{"formula": "InGaZnO4 in a low-density amorphous state at 5.24 g/cm³", "case": "H atom (neighbours Ga at 1.59 Å (which has 3 O), Zn at 1.89 Å (3 O); nearest O at 2.68 and 2.70 Å) at an O vacancy holding two H (charge 0; as two H on metals; the missing O was bonded to 2 Ga and 2 Zn; nearest metals Ga at 1.8 Å, Zn at 2.1 Å, Ga at 2.7 Å, Zn at 2.7 Å and Zn at 3.6 Å)", "xc": "HSE06 on r²SCAN geometries", "remark": "such values missed their lab check, which had only other elements; a learned potential made the glass; includes a lasting rearrangement of the glass", "C_Q(²H) [MHz]": 0.073, "electric field gradient asymmetry parameter": 0.27}